Crystal  Symmetry  Case  Theory  Smallest-magnitude principal value of the ¹³C hyperfine tensor [MHz]  ¹³C hyperfine tensor eigenvalue with the second-largest absolute value [MHz]  ¹³C hyperfine tensor eigenvalue with the largest absolute value [MHz]  Core-polarization contribution to the ¹³C isotropic hyperfine coupling constant [MHz]
cubic diamond (C)  -  Ni at a substitutional site, charge -2, spin 1, about C3v symmetry, nucleus: C with 4 C at 1.48 to 1.56 Å, 2.51 Å from the atom with the most spin, mean of 3 alike  hybrid DFT (HSE06)  5.45  5.90  9.13  -0.44
3C-SiC  F-43m, cubic  Mn dopant on a Si site, 3C polytype, charge -1, spin 2, about Cs symmetry, nucleus: C with 3 Si at 1.82 to 1.86 Å and 1 Mn at 2.01 Å, 2.01 Å from the atom with the most spin, mean of 2 alike  hybrid DFT (HSE06)  -7.79  -9.40  -12.7  1.74